{"formula": "amorphous SiO2 with 4.1 OH/nm²", "case": "band of the Si-O stretch of OH bonded to Hf and Si (one mode per cell) at the reacting site before the step (O)2HfCl2* + H2O → (O)2HfCl(OH)* + HCl (earlier: HfCl4 binds at O-H and loses Cl as HCl, then the grafted group loses Cl as HCl to another O-H), cell area 1.5 nm²", "xc": "HSE06-D3(BJ)", "remark": "such values missed their lab check in r2SCAN+rVV10; one small patch, and a learned potential made the glass", "harmonic frequency [1/cm]": 824}
{"formula": "hydroxylated (-111)-oriented monoclinic HfO2 surface with 2.3 × 10¹⁴ terminal and 2.3 × 10¹⁴ bridging OH per cm²", "case": "band of the skeletal bend at CH bonded to two C and Hf (mixed with the bend of CH bonded to two C and Hf; skeletal bend at Hf bonded to 10 C, Cl and O; the higher in wavenumber of 2 such; 4 modes per cell) at the reacting site after the step O-H* + HfCp2Cl2 → O-Hf(C5H5)2Cl* + HCl, cell area 1.3 nm²", "xc": "DFT (PBEsol)", "remark": "such values missed their lab check in r2SCAN+rVV10; the product may have lower forms", "intensity-weighted centroid of the harmonic frequencies [1/cm]": 827}